DFT results

RPBE at r2SCAN's lattice run on ZnSe (zinc selenide), H interstitial, defect charge -1, point group C2v (remark: the structure may be metastable in r2SCAN) finished: mean H–Zn distance over 2 neighbors of the defect H atom in a 64-site cell with one k-point = 1.769 Å
RPBE at r2SCAN's lattice run on zinc-blende ZnS [F-43m], missing S atom next to the H interstitial, defect charge +1, point group C2v finished: mean H–Zn distance over 2 neighbors of the defect H atom in a 64-site cell with one k-point = 1.786 Å